DFT results

CoRu2Al3 (space group P-3m1) / AM05 / energy of mixing ΔE_mix (reference states: RuAl and CoAl, both in space group Pm3̄m) 1.114 meV/atom